Relaxed structures from a DFT study of interstitial Li at the intrinsic stacking fault on (111) in AlN (F-43m)

They can include metastable forms, forms that only their symmetry keeps from distorting, and reference structures, such as a clean host or a free molecule. Many lattices were held, and may come from another functional. Learned potentials proposed many of the starting structures, and made any amorphous part.

A periodic cell with the fault and a point defect at one site (132 Al, 1 Li and 132 N atoms, charge +1), relaxed in r2SCAN:
265
Lattice="9.2651 -5.3492 0 0 10.6984 0 0 0 27.6933" pbc="T T T"
Al 4.636 -2.675 0.014
Al 7.724 -2.675 0.014
Al 0.003 0 0.015
Al 3.091 -0.001 0.014
Al 6.179 -0.001 0.014
Al 1.547 2.674 0.014
Al 4.635 2.674 0.014
Al 7.723 2.674 0.015
Al 0.003 5.349 0.014
Al 3.091 5.349 0.014
Al 6.179 5.349 0.015
Al 1.547 8.023 0.014
N 4.635 -2.675 1.911
N 7.723 -2.675 1.911
N 0.002 0 1.912
N 3.09 0 1.912
N 6.179 0 1.91
N 1.546 2.674 1.911
N 4.634 2.674 1.911
N 7.723 2.675 1.912
N 0.002 5.35 1.911
N 3.09 5.349 1.91
N 6.179 5.349 1.912
N 1.546 8.024 1.912
Al 6.179 -3.567 2.53
Al 1.546 -0.891 2.531
Al 4.634 -0.892 2.528
Al 7.723 -0.892 2.528
Al 0.002 1.783 2.531
Al 3.09 1.782 2.53
Al 6.179 1.783 2.528
Al 1.546 4.457 2.528
Al 4.635 4.457 2.528
Al 7.723 4.458 2.531
Al 0.002 7.133 2.53
Al 3.09 7.132 2.528
N 6.18 -3.566 4.432
N 1.545 -0.89 4.433
N 4.634 -0.89 4.428
N 7.723 -0.892 4.428
N 0.002 1.783 4.433
N 3.089 1.783 4.432
N 6.18 1.784 4.428
N 1.546 4.458 4.428
N 4.635 4.459 4.428
N 7.723 4.459 4.433
N 0.002 7.135 4.432
N 3.089 7.134 4.428
Al 7.723 -4.457 5.048
Al 3.09 -1.782 5.044
Al 6.177 -1.781 5.043
Al 1.545 0.892 5.048
Al 4.636 0.894 5.043
Al 7.723 0.89 5.043
Al 0.002 3.568 5.044
Al 3.092 3.568 5.043
Al 6.178 3.567 5.044
Al 1.546 6.24 5.043
Al 4.633 6.243 5.043
Al 0.002 8.917 5.048
N 3.088 -1.779 6.947
N 6.173 -1.779 6.944
N 4.638 0.898 6.944
N 7.723 0.889 6.944
N 0.002 3.567 6.947
N 3.095 3.57 6.945
N 6.18 3.57 6.947
N 1.545 6.238 6.944
N 4.63 6.247 6.944
N 7.723 -4.456 6.957
N 1.545 0.894 6.957
N 0.001 8.919 6.957
Al 4.632 -2.671 7.564
Al 7.715 -2.665 7.552
Al 0.001 0.003 7.566
Al 3.099 0.006 7.552
Al 6.178 0.003 7.562
Al 1.553 2.684 7.553
Al 4.636 2.678 7.564
Al 7.72 2.667 7.553
Al 0.001 5.349 7.564
Al 3.09 5.352 7.562
Al 6.169 5.355 7.552
Al 1.548 8.017 7.552
N 4.632 -2.669 9.467
N 7.707 -2.656 9.456
N 0.001 0.004 9.5
N 3.11 0.009 9.456
N 6.178 0.004 9.464
N 1.56 2.693 9.456
N 4.636 2.68 9.467
N 7.717 2.659 9.456
N 0.001 5.351 9.467
N 3.09 5.353 9.464
N 6.158 5.358 9.456
N 1.551 8.008 9.456
Al 1.618 -0.93 10.03
Al 0.001 1.872 10.03
Al 7.649 4.419 10.031
Al 6.171 -3.558 10.088
Al 4.646 -0.889 10.09
Al 7.717 -0.876 10.09
Al 3.096 1.791 10.088
Al 6.171 1.777 10.09
Al 1.55 4.473 10.09
Al 4.622 4.46 10.09
Al 0.001 7.128 10.088
Al 3.097 7.126 10.09
Li 0.001 0.004 11.358
N 6.156 -3.548 11.987
N 1.519 -0.871 11.979
N 4.623 -0.877 11.986
N 7.72 -0.901 11.986
N 0.002 1.757 11.979
N 3.113 1.801 11.987
N 6.192 1.793 11.986
N 1.549 4.448 11.986
N 4.645 4.472 11.986
N 7.75 4.478 11.979
N 0.002 7.111 11.987
N 3.077 7.142 11.986
Al 3.086 -1.776 12.621
Al 6.164 -1.767 12.625
Al 4.651 0.903 12.625
Al 7.72 0.879 12.625
Al 0.002 3.566 12.621
Al 3.105 3.582 12.625
Al 6.183 3.574 12.621
Al 1.548 6.228 12.625
Al 4.618 6.252 12.625
Al 7.647 -4.409 12.684
Al 1.621 0.94 12.684
Al 0.002 8.833 12.684
N 7.716 -4.449 14.53
N 3.084 -1.774 14.498
N 6.175 -1.778 14.503
N 1.555 0.901 14.53
N 4.638 0.9 14.503
N 7.726 0.892 14.503
N 0.003 3.562 14.498
N 3.096 3.571 14.503
N 6.187 3.575 14.498
N 1.546 6.241 14.503
N 4.632 6.249 14.503
N 0.003 8.911 14.53
Al 6.165 -3.553 15.149
Al 1.551 -0.889 15.149
Al 4.633 -0.883 15.132
Al 7.723 -0.891 15.132
Al 0.003 1.792 15.149
Al 3.106 1.796 15.149
Al 6.184 1.788 15.132
Al 1.549 4.458 15.132
Al 4.638 4.466 15.132
Al 7.72 4.46 15.149
Al 0.003 7.12 15.149
Al 3.087 7.138 15.132
N 6.178 -3.561 17.019
N 1.548 -0.888 17.018
N 4.635 -0.887 17.009
N 7.725 -0.89 17.009
N 0.004 1.787 17.018
N 3.096 1.788 17.018
N 6.182 1.788 17.009
N 1.548 4.46 17.009
N 4.638 4.462 17.009
N 7.725 4.461 17.018
N 0.004 7.132 17.018
N 3.091 7.137 17.009
Al 7.723 -4.453 17.644
Al 3.094 -1.78 17.642
Al 6.18 -1.777 17.641
Al 1.55 0.896 17.644
Al 4.639 0.895 17.641
Al 7.724 0.893 17.64
Al 0.004 3.571 17.641
Al 3.094 3.572 17.641
Al 6.18 3.569 17.641
Al 1.55 6.242 17.641
Al 4.634 6.244 17.641
Al 0.004 8.917 17.644
N 7.725 -4.455 19.528
N 3.094 -1.781 19.526
N 6.182 -1.779 19.526
N 1.55 0.894 19.528
N 4.638 0.894 19.526
N 7.725 0.894 19.525
N 0.005 3.57 19.526
N 3.093 3.57 19.526
N 6.181 3.569 19.526
N 1.55 6.243 19.526
N 4.637 6.243 19.526
N 0.005 8.918 19.528
Al 4.638 -2.672 20.16
Al 7.726 -2.671 20.16
Al 0.005 0.003 20.161
Al 3.094 0.002 20.16
Al 6.182 0.003 20.161
Al 1.549 2.678 20.16
Al 4.637 2.677 20.159
Al 7.725 2.677 20.16
Al 0.005 5.352 20.159
Al 3.093 5.352 20.161
Al 6.181 5.352 20.16
Al 1.55 8.026 20.16
N 4.638 -2.674 22.047
N 7.726 -2.673 22.047
N 0.005 0.001 22.048
N 3.093 0.001 22.048
N 6.182 0.001 22.048
N 1.549 2.676 22.047
N 4.637 2.676 22.047
N 7.725 2.676 22.047
N 0.005 5.351 22.047
N 3.093 5.35 22.048
N 6.181 5.35 22.048
N 1.549 8.025 22.048
Al 6.182 -3.565 22.677
Al 1.549 -0.891 22.677
Al 4.637 -0.891 22.677
Al 7.726 -0.89 22.677
Al 0.005 1.784 22.677
Al 3.093 1.784 22.677
Al 6.181 1.784 22.677
Al 1.549 4.459 22.677
Al 4.637 4.458 22.677
Al 7.725 4.459 22.677
Al 0.005 7.134 22.677
Al 3.093 7.133 22.677
N 6.181 -3.566 24.568
N 1.548 -0.891 24.568
N 4.637 -0.892 24.568
N 7.725 -0.891 24.568
N 0.004 1.783 24.568
N 3.092 1.783 24.567
N 6.181 1.783 24.568
N 1.548 4.458 24.568
N 4.637 4.458 24.568
N 7.725 4.458 24.568
N 0.004 7.133 24.568
N 3.093 7.132 24.568
Al 7.725 -4.457 25.193
Al 3.093 -1.783 25.193
Al 6.181 -1.783 25.193
Al 1.548 0.892 25.193
Al 4.637 0.892 25.193
Al 7.725 0.892 25.193
Al 0.004 3.566 25.193
Al 3.092 3.566 25.193
Al 6.181 3.566 25.193
Al 1.548 6.241 25.193
Al 4.637 6.241 25.193
Al 0.004 8.916 25.193
N 7.724 -4.458 27.086
N 3.091 -1.784 27.086
N 6.18 -1.784 27.086
N 1.547 0.891 27.086
N 4.635 0.891 27.086
N 7.724 0.891 27.086
N 0.003 3.566 27.086
N 3.091 3.565 27.086
N 6.179 3.565 27.086
N 1.547 6.24 27.086
N 4.635 6.24 27.086
N 0.003 8.915 27.086

A periodic cell with the fault and a point defect at one site (132 Al, 1 Li and 132 N atoms, charge +1), relaxed in r2SCAN:
265
Lattice="9.2651 -5.3492 0 0 10.6984 0 0 0 27.6933" pbc="T T T"
Al 9.263 -5.348 0.023
Al 4.631 -2.673 0.023
Al 7.719 -2.673 0.022
Al 3.087 0.001 0.023
Al 6.175 0.001 0.023
Al 9.263 0.001 0.022
Al 1.543 2.676 0.023
Al 4.631 2.676 0.023
Al 7.719 2.676 0.022
Al 3.087 5.351 0.022
Al 6.175 5.351 0.022
Al 1.542 8.025 0.023
N 9.263 -5.348 1.915
N 4.631 -2.672 1.915
N 7.719 -2.673 1.915
N 3.086 0.002 1.915
N 6.175 0.002 1.915
N 9.263 0.002 1.915
N 1.542 2.676 1.915
N 4.63 2.677 1.915
N 7.718 2.676 1.915
N 3.086 5.352 1.914
N 6.175 5.351 1.915
N 1.542 8.026 1.915
Al 6.175 -3.564 2.541
Al 9.263 -3.565 2.541
Al 1.542 -0.89 2.542
Al 4.63 -0.89 2.542
Al 7.719 -0.89 2.541
Al 3.086 1.785 2.542
Al 6.174 1.785 2.541
Al 9.263 1.785 2.541
Al 1.542 4.46 2.541
Al 4.63 4.46 2.54
Al 7.719 4.459 2.541
Al 3.086 7.135 2.541
N 6.174 -3.564 4.436
N 9.263 -3.564 4.436
N 1.541 -0.889 4.437
N 4.63 -0.889 4.437
N 7.718 -0.89 4.436
N 3.085 1.786 4.437
N 6.173 1.785 4.436
N 9.261 1.785 4.436
N 1.541 4.461 4.436
N 4.629 4.461 4.435
N 7.718 4.459 4.436
N 3.085 7.136 4.436
Al 7.719 -4.456 5.057
Al 3.085 -1.78 5.059
Al 6.174 -1.781 5.058
Al 9.263 -1.781 5.057
Al 1.542 0.894 5.06
Al 4.629 0.894 5.059
Al 7.717 0.894 5.057
Al 3.085 3.569 5.058
Al 6.173 3.568 5.057
Al 9.262 3.568 5.058
Al 1.541 6.244 5.057
Al 4.629 6.244 5.056
N 7.719 -4.456 6.954
N 3.085 -1.779 6.958
N 6.174 -1.781 6.956
N 9.263 -1.781 6.954
N 1.542 0.893 6.958
N 4.628 0.894 6.958
N 7.716 0.893 6.954
N 3.085 3.569 6.956
N 6.172 3.568 6.954
N 9.261 3.568 6.956
N 1.541 6.245 6.954
N 4.629 6.245 6.954
Al 9.262 -5.347 7.575
Al 4.629 -2.671 7.574
Al 7.719 -2.673 7.572
Al 3.085 0.002 7.579
Al 6.173 0.002 7.574
Al 9.262 0.003 7.568
Al 1.541 2.677 7.575
Al 4.628 2.677 7.575
Al 7.716 2.676 7.572
Al 3.085 5.354 7.571
Al 6.173 5.352 7.568
Al 1.541 8.027 7.574
N 9.262 -5.348 9.477
N 4.63 -2.671 9.477
N 7.721 -2.674 9.472
N 3.085 0.002 9.486
N 6.173 0.001 9.477
N 9.262 0.002 9.465
N 1.542 2.677 9.477
N 4.628 2.677 9.477
N 7.715 2.675 9.472
N 3.085 5.355 9.472
N 6.173 5.352 9.465
N 1.54 8.027 9.477
Al 9.263 -3.565 10.093
Al 4.631 -0.89 10.096
Al 7.721 -0.89 10.083
Al 3.085 1.787 10.096
Al 6.172 1.785 10.093
Al 9.259 1.782 10.083
Al 1.539 4.464 10.083
Al 4.631 4.464 10.083
Al 7.713 4.46 10.083
Al 3.085 7.136 10.093
Al 6.176 7.131 10.083
Al 1.539 9.808 10.096
N 4.635 -0.892 12.009
N 7.726 -0.891 11.984
N 0.001 1.783 11.999
N 3.085 1.792 12.008
N 6.169 1.783 11.999
N 9.256 1.778 11.984
N 1.537 4.468 11.984
N 4.632 4.468 11.984
N 7.709 4.458 11.984
N 3.085 7.139 11.999
N 6.179 7.127 11.984
N 1.535 9.806 12.008
Al 3.085 -1.781 12.614
Al 6.194 -1.793 12.585
Al 1.541 0.893 12.614
Al 4.629 0.894 12.614
Al 7.715 0.888 12.608
Al 0.002 3.569 12.608
Al 3.085 3.593 12.585
Al 6.167 3.569 12.608
Al 9.241 3.556 12.585
Al 1.538 6.248 12.608
Al 4.633 6.248 12.608
Al 7.72 6.238 12.608
N 3.085 -1.758 14.523
N 6.225 -1.811 14.475
N 1.562 0.882 14.523
N 4.609 0.882 14.523
N 7.706 0.881 14.501
N 9.21 3.537 14.475
N 0.013 3.564 14.501
N 3.085 3.629 14.475
N 6.158 3.564 14.501
N 7.729 6.231 14.501
N 1.537 6.258 14.501
N 4.634 6.258 14.501
Al 4.721 -0.942 15.039
Al 3.085 1.891 15.039
Al 1.449 9.755 15.039
Al 9.264 -3.566 15.122
Al 7.74 -0.895 15.117
Al 6.172 1.784 15.122
Al 9.246 1.768 15.117
Al 1.534 4.481 15.117
Al 4.636 4.482 15.117
Al 7.696 4.454 15.117
Al 3.085 7.136 15.122
Al 6.19 7.117 15.117
Li 3.083 0.005 16.217
N 6.165 -3.56 17.001
N 9.244 -3.554 17.008
N 1.568 -0.875 16.978
N 4.603 -0.875 16.977
N 7.71 -0.885 17.001
N 3.086 1.755 16.978
N 6.193 1.795 17.008
N 1.541 4.449 17.001
N 4.631 4.449 17.001
N 7.727 4.465 17.001
N 0.007 7.138 17.001
N 3.086 7.112 17.007
Al 6.167 -1.778 17.625
Al 9.253 -1.772 17.632
Al 7.732 0.896 17.632
Al 3.086 3.56 17.625
Al 6.185 3.576 17.632
Al 1.539 6.229 17.632
Al 4.633 6.229 17.632
Al 7.706 6.246 17.632
Al 0.005 8.92 17.625
Al 1.482 0.927 17.678
Al 4.689 0.927 17.677
Al 3.086 8.848 17.677
N 7.717 -4.456 19.518
N 6.168 -1.778 19.512
N 9.261 -1.781 19.518
N 1.538 0.895 19.536
N 4.635 0.895 19.535
N 7.722 0.893 19.518
N 3.087 3.559 19.512
N 6.177 3.569 19.518
N 1.542 6.239 19.518
N 4.631 6.239 19.518
N 0.005 8.92 19.512
N 3.087 8.911 19.535
Al 7.717 -2.672 20.154
Al 3.087 0.001 20.165
Al 6.184 -0.001 20.166
Al 9.264 0.001 20.159
Al 1.54 2.684 20.166
Al 4.634 2.684 20.166
Al 7.722 2.677 20.154
Al 3.087 5.347 20.154
Al 9.254 5.349 20.166
Al 6.175 5.35 20.159
Al 1.537 8.018 20.166
Al 4.637 8.018 20.165
N 4.633 -2.675 22.046
N 7.719 -2.673 22.04
N 3.087 0.001 22.045
N 6.177 0 22.046
N 9.264 0.001 22.044
N 1.543 2.677 22.046
N 4.631 2.677 22.046
N 7.721 2.676 22.04
N 3.087 5.349 22.04
N 9.262 5.349 22.046
N 6.175 5.35 22.044
N 1.541 8.024 22.046
Al 6.177 -3.566 22.681
Al 9.262 -3.565 22.68
Al 1.542 -0.891 22.682
Al 4.632 -0.891 22.682
Al 7.721 -0.892 22.681
Al 3.087 1.785 22.682
Al 6.177 1.785 22.68
Al 9.262 1.783 22.681
Al 1.543 4.46 22.681
Al 4.631 4.46 22.681
Al 7.718 4.458 22.681
Al 3.087 7.131 22.68
N 6.176 -3.565 24.566
N 9.264 -3.565 24.565
N 1.543 -0.891 24.567
N 4.631 -0.891 24.566
N 7.72 -0.891 24.566
N 3.087 1.784 24.567
N 6.176 1.784 24.565
N 9.263 1.784 24.566
N 1.543 4.459 24.566
N 4.631 4.459 24.566
N 7.719 4.458 24.566
N 3.087 7.133 24.565
Al 7.72 -4.457 25.199
Al 3.087 -1.782 25.198
Al 6.176 -1.782 25.198
Al 1.543 0.893 25.199
Al 4.632 0.893 25.198
Al 7.719 0.892 25.198
Al -0.001 3.567 25.199
Al 3.087 3.568 25.199
Al 6.175 3.567 25.198
Al 9.263 3.567 25.199
Al 1.543 6.242 25.198
Al 4.631 6.242 25.198
N 7.719 -4.457 27.087
N 3.087 -1.782 27.087
N 6.175 -1.782 27.087
N 9.264 -1.782 27.087
N 1.543 0.893 27.087
N 4.631 0.893 27.087
N 7.719 0.893 27.087
N 3.087 3.568 27.087
N 6.175 3.567 27.087
N 9.263 3.567 27.087
N 1.542 6.242 27.087
N 4.631 6.242 27.087

A periodic cell with the fault and a point defect at one site (132 Al, 1 Li and 132 N atoms, charge +1), relaxed in r2SCAN:
265
Lattice="9.2651 -5.3492 0 0 10.6984 0 0 0 27.6933" pbc="T T T"
Al 4.633 -2.673 0.019
Al 7.721 -2.673 0.019
Al 0 0.002 0.019
Al 3.089 0.002 0.019
Al 6.177 0.002 0.019
Al 1.544 2.677 0.02
Al 4.633 2.677 0.02
Al 7.721 2.676 0.019
Al 0 5.351 0.019
Al 3.089 5.351 0.019
Al 6.177 5.351 0.019
Al 1.544 8.026 0.019
N 4.633 -2.673 1.914
N 7.721 -2.673 1.914
N 0 0.002 1.914
N 3.089 0.002 1.914
N 6.177 0.002 1.914
N 1.544 2.677 1.914
N 4.633 2.677 1.914
N 7.721 2.677 1.914
N 0 5.351 1.914
N 3.089 5.351 1.914
N 6.177 5.351 1.914
N 1.544 8.026 1.914
Al 6.177 -3.564 2.537
Al 1.544 -0.89 2.536
Al 4.633 -0.89 2.536
Al 7.721 -0.89 2.537
Al 0 1.785 2.537
Al 3.089 1.785 2.536
Al 6.177 1.785 2.537
Al 1.544 4.46 2.537
Al 4.633 4.46 2.537
Al 7.721 4.46 2.537
Al 0 7.134 2.537
Al 3.089 7.134 2.537
N 6.177 -3.564 4.435
N 1.545 -0.889 4.433
N 4.632 -0.889 4.433
N 7.721 -0.889 4.435
N 0 1.786 4.435
N 3.088 1.785 4.434
N 6.177 1.786 4.435
N 1.544 4.46 4.435
N 4.633 4.46 4.435
N 7.721 4.46 4.435
N 0 7.135 4.435
N 3.088 7.135 4.435
Al 7.721 -4.455 5.053
Al 3.088 -1.78 5.052
Al 6.176 -1.78 5.051
Al 1.544 0.894 5.052
Al 4.633 0.894 5.052
Al 7.721 0.894 5.053
Al 0 3.569 5.053
Al 3.088 3.567 5.051
Al 6.177 3.569 5.053
Al 1.544 6.243 5.053
Al 4.633 6.243 5.053
Al 0.001 8.918 5.051
N 7.721 -4.454 6.954
N 3.088 -1.779 6.953
N 6.174 -1.778 6.951
N 1.544 0.895 6.952
N 4.632 0.895 6.953
N 7.721 0.895 6.954
N 0 3.569 6.954
N 3.088 3.566 6.951
N 6.177 3.57 6.954
N 1.544 6.244 6.954
N 4.632 6.244 6.954
N 0.003 8.92 6.951
Al 4.632 -2.67 7.567
Al 7.717 -2.669 7.563
Al 0.001 0.004 7.567
Al 3.088 0.004 7.566
Al 6.176 0.004 7.567
Al 1.545 2.677 7.567
Al 4.632 2.677 7.567
Al 7.725 2.68 7.564
Al 3.088 5.348 7.564
Al 0 5.353 7.57
Al 6.177 5.353 7.57
Al 1.545 8.028 7.567
N 4.628 -2.669 9.473
N 7.709 -2.663 9.463
N 0.003 0.008 9.473
N 3.088 0.004 9.47
N 6.174 0.008 9.473
N 1.543 2.674 9.473
N 4.634 2.674 9.473
N 7.733 2.686 9.463
N 3.088 5.34 9.463
N 0 5.354 9.474
N 6.177 5.354 9.474
N 1.549 8.029 9.473
Al 6.172 -3.561 10.087
Al 9.248 -3.552 10.063
Al 1.547 -0.885 10.083
Al 4.63 -0.885 10.083
Al 7.718 -0.883 10.087
Al 3.088 1.784 10.083
Al 6.194 1.797 10.063
Al 1.543 4.457 10.087
Al 4.634 4.457 10.087
Al 7.724 4.466 10.087
Al 0.005 7.138 10.087
Al 3.088 7.117 10.064
N 6.162 -3.556 11.99
N 9.215 -3.532 11.964
N 1.565 -0.874 12.007
N 4.612 -0.874 12.007
N 7.709 -0.876 11.99
N 3.089 1.764 12.008
N 6.228 1.817 11.964
N 1.541 4.448 11.99
N 4.636 4.448 11.99
N 7.733 4.473 11.99
N 0.015 7.142 11.99
N 3.089 7.08 11.965
Al 1.453 0.949 12.542
Al 4.725 0.95 12.542
Al 3.089 8.816 12.542
Al 6.174 -1.776 12.62
Al 9.25 -1.761 12.615
Al 7.743 0.902 12.615
Al 3.089 3.568 12.62
Al 6.192 3.588 12.615
Al 1.538 6.225 12.615
Al 4.639 6.225 12.615
Al 7.699 6.251 12.615
Al 0.003 8.922 12.62
Li 3.09 0.008 13.718
N 7.731 -4.459 14.499
N 6.195 -1.788 14.505
N 3.089 -1.746 14.476
N 1.572 0.881 14.477
N 4.606 0.881 14.477
N 7.712 0.89 14.499
N 0.011 3.566 14.499
N 3.089 3.591 14.505
N 6.167 3.566 14.499
N 9.248 3.561 14.505
N 1.544 6.257 14.499
N 4.634 6.257 14.499
Al 6.188 -3.569 15.129
Al 7.734 -0.892 15.129
Al 0.008 1.784 15.123
Al 6.17 1.784 15.123
Al 9.255 1.78 15.129
Al 1.543 4.477 15.129
Al 4.635 4.476 15.129
Al 7.709 4.457 15.129
Al 3.089 7.146 15.123
Al 4.693 -0.92 15.177
Al 3.089 1.857 15.178
Al 1.486 9.778 15.177
N 6.182 -3.562 17.007
N 1.54 -0.89 17.028
N 4.638 -0.89 17.028
N 7.724 -0.89 17.007
N 0.009 1.783 17
N 3.089 1.793 17.028
N 6.169 1.783 17
N 9.262 1.787 17.007
N 1.546 4.466 17.007
N 4.632 4.466 17.007
N 7.719 4.459 17.007
N 3.089 7.146 17
Al 7.725 -4.456 17.634
Al 6.19 -1.785 17.649
Al 7.719 0.893 17.634
Al 0.005 3.57 17.635
Al 3.089 3.585 17.649
Al 6.173 3.57 17.634
Al 9.254 3.564 17.649
Al 1.544 6.249 17.635
Al 4.634 6.249 17.635
Al 3.089 -1.781 17.651
Al 1.543 0.897 17.651
Al 4.636 0.897 17.652
N 7.724 -4.454 19.52
N 3.089 -1.779 19.53
N 6.18 -1.781 19.528
N 1.545 0.895 19.53
N 4.633 0.895 19.53
N 7.72 0.895 19.52
N 0.003 3.569 19.52
N 3.089 3.573 19.529
N 6.176 3.568 19.52
N 9.263 3.569 19.528
N 1.546 6.247 19.52
N 4.633 6.247 19.52
Al 4.635 -2.671 20.163
Al 7.725 -2.673 20.161
Al 0 0.003 20.163
Al 3.089 0.004 20.167
Al 6.179 0.003 20.163
Al 1.545 2.68 20.163
Al 4.633 2.68 20.163
Al 7.718 2.677 20.161
Al 0.001 5.353 20.155
Al 3.089 5.357 20.161
Al 6.178 5.353 20.155
Al 1.544 8.027 20.163
N 4.634 -2.672 22.048
N 7.723 -2.673 22.046
N 0 0.003 22.048
N 6.178 0.003 22.048
N 1.545 2.678 22.048
N 4.633 2.678 22.048
N 7.72 2.677 22.046
N 0.001 5.352 22.042
N 3.089 5.354 22.046
N 6.177 5.352 22.042
N 1.544 8.027 22.048
N 3.089 0.003 22.05
Al 6.178 -3.564 22.679
Al 1.544 -0.889 22.682
Al 4.634 -0.889 22.682
Al 7.723 -0.889 22.679
Al 0.001 1.786 22.681
Al 3.089 1.787 22.682
Al 6.177 1.786 22.681
Al 1.545 4.462 22.679
Al 4.633 4.462 22.679
Al 7.721 4.46 22.679
Al 0 7.134 22.679
Al 3.089 7.136 22.681
N 6.178 -3.564 24.567
N 1.544 -0.889 24.569
N 4.633 -0.889 24.569
N 7.722 -0.889 24.567
N 0.001 1.785 24.568
N 3.089 1.786 24.569
N 6.177 1.785 24.568
N 1.545 4.461 24.567
N 4.633 4.461 24.567
N 7.721 4.46 24.567
N 0 7.134 24.567
N 3.089 7.135 24.568
Al 7.721 -4.456 25.196
Al 3.089 -1.781 25.197
Al 6.178 -1.781 25.196
Al 1.544 0.894 25.197
Al 4.633 0.894 25.197
Al 7.721 0.894 25.196
Al 0.001 3.569 25.196
Al 3.089 3.569 25.196
Al 6.177 3.569 25.196
Al 1.544 6.243 25.196
Al 4.633 6.243 25.196
Al 0 8.917 25.196
N 7.721 -4.456 27.087
N 3.089 -1.781 27.088
N 6.177 -1.781 27.087
N 1.544 0.894 27.088
N 4.633 0.893 27.088
N 7.721 0.893 27.087
N 0 3.568 27.087
N 3.089 3.568 27.087
N 6.177 3.568 27.087
N 1.544 6.243 27.087
N 4.633 6.243 27.087
N 0 8.917 27.087
